Calculated properties

Within HSE06, interstitial Ir in 4H-SiC [P63mc] (net spin 1 μB at charge +2 and 0 μB at charge +1, in a metastable form at charge +2) (remark: one charge is never the lowest (negative U)) is found to have a mass-weighted displacement ΔQ between the charge states (+2/+1) of 1.67 amu^½ Å and a largest displacement of an atom between the charge states (+2/+1) of 0.10 Å. rhodium selenide (Rh3Se8) [R-3] (r2SCAN structure) was studied in HSE06, where its ballistic conductance per area (across the (0001) plane) equals 0.0652 ×10¹⁵ S/m², its ballistic conductance per area (across the (10-10) plane) equals 0.238 ×10¹⁵ S/m², its ballistic conductance per area (across the (11-20) plane) equals 0.235 ×10¹⁵ S/m² and its ballistic conductance per area (across the (10-11) plane) equals 0.196 ×10¹⁵ S/m². Within r2SCAN+rVV10//rev-vdW-DF2, the Langmuir–Hinshelwood step cyclo[CCHCHCHCHCH](a) + O(a) → cyclo[CCCHCHCHCH](a) + OH(a) over Ir(211) (remark: the same calculation in rev-vdW-DF2 missed its lab check) is found to have an activation barrier from the separately adsorbed reactants of 1.88 eV. molybdenum silicide (MoSi2) [I4/mmm] (C11b structure, in biaxial tension in (001), equal strains in the plane, free along its normal) was studied in r2SCAN, where its in-plane normal stress (along [100], at the highest stress, positive in tension) equals 34.2 GPa, its in-plane normal stress (perpendicular to [100] in the plane, at the highest stress, positive in tension) equals 34.2 GPa, its shortest Si-Si distance (among the unstrained crystal's neighbours, at the highest stress) equals 2.44 Å, its longest Si-Si distance (among the unstrained crystal's neighbours, at the highest stress) equals 2.90 Å, its shortest Mo-Si distance (among the unstrained crystal's neighbours, at the highest stress) equals 2.54 Å and its longest Mo-Si distance (among the unstrained crystal's neighbours, at the highest stress) equals 2.86 Å. A complex of a Mg dopant on a Si site and a N vacancy in beta-Si3N4 (on the N site with 3 Si neighbours at a mean 1.73 Å, net spin 0 μB at charge +1 and 1 μB at charge 0) was studied in HSE06 (remark: one charge is never the lowest (negative U)), where its transition level above valence band (+1/0) equals 1.66 eV and its transition level below conduction band (+1/0) equals 4.10 eV. molybdenum iodide (MoI2) [Cmce] was studied in rev-vdW-DF2, where its highest phonon frequency, without LO-TO splitting equals 291 cm-1, its zero-point energy equals 0.025 eV/atom and its vibrational entropy at 298 K per mole of formula units equals 124.3 J/(mol K). NH3 on the (110) surface of molybdenum precovered with 1.7 (CH3)3CN species per nm² (1.75 nm² cell) was studied in optB88-vdW//rev-vdW-DF2 (remark: the same calculation in rev-vdW-DF2 missed its lab check on clean surfaces; the clean surface's cell may differ in width), where its change in adsorption energy from the clean surface (positive if weaker) equals 0.09 eV. Ni_Ga at a c-type screw threading dislocation in gallium nitride (GaN) [P63mc] (Burgers vector [0001], line along [0001], lowest core structure found, one defect per 10.4 Å of line) was studied in r2SCAN (remark: not checked against measurements), where its transition level above the bulk valence band (+1/0, at the core) equals 1.28 eV, its transition level above the bulk valence band (0/-1, at the core) equals 2.01 eV and its transition level above the bulk valence band (0/-1, in the bulk) equals 1.51 eV. Within HSE06, MgZn2-type ScRu2 (remark: not checked against measurements; this method has a lower state, which isn't used) is found to have a Fermi surface area summed over both spins of 27.8 Å⁻², a mean Fermi velocity of 4.24 ×10⁵ m/s and a density of states at the Fermi level of 0.787 states/(eV atom). C on Ge's site next to interstitial F in diamond-cubic Ge [Fd-3m] (in its lowest form at each charge) was studied in DD-r2SCAN, where its lowest principal value of the elastic dipole (positive if it expands the crystal) (charge -1, Fermi level at the valence band top) equals -9.4 eV, its middle principal value of the elastic dipole (positive if it expands the crystal) (charge -1, Fermi level at the valence band top) equals -8.7 eV and its highest principal value of the elastic dipole (positive if it expands the crystal) (charge -1, Fermi level at the valence band top) equals -8.3 eV. A surface Pt atom (bonded to 9 Pt, and to Ru of the adsorbate; level with the adsorbate-free surface's top heavy atom) beside the adsorbed product of the step Ru(dmbd)(CO)3 → C9H9O3Ru* + H* (Ru(dmbd)(CO)3 dissociates at a C-H bond of one of the diene's methyls; dmbd = 2,3-dimethylbutadiene) on bare Pt(111) surface (coverage 0.94 per nm²) was studied in r2SCAN ΔSCF on r2SCAN+rVV10 geometries (remark: its lab check passed, but had no case like this; the program warned about the relaxation's electronic state; the product may have lower forms), where its core-level Pt 4f7/2 binding energy (from the Fermi level, calibrated to one measured line) equals 70.91 eV, its core-level Pt 4f7/2 binding-energy shift (relative to the substrate's own line) equals -0.15 eV, its initial-state part of the Pt 4f7/2 shift (relative to the substrate's own line) equals -0.32 eV and its final-state (screening) part of the Pt 4f7/2 shift (relative to the substrate's own line) equals 0.17 eV. The reaction Si-H + H2 → Si-H + H2 of one molecule with one Si-H bond in hydrogenated amorphous silicon carbide (SiC:H) with 42% H (modelled as Si40C44H60) (at one 1.48 Å bond picked as typical, with the attacked Si bonded to H at 1.48, C at 1.85, C at 1.87 and C at 1.89 Å, and the leaving H to 1 Si, at the transition state) was studied in r2SCAN+rVV10 (remark: the glass is a bond-switching model; other bonds change too), where its imaginary wavenumber with the rest of the glass held still equals 1240 cm-1, its distance from the attacked Si to the leaving H equals 1.75 Å, its distance from the attacked Si to the molecule's attacking H equals 1.64 Å, its distance from the molecule's attacking H to the transferred H equals 1.14 Å and its distance from the leaving H to the transferred H equals 0.97 Å.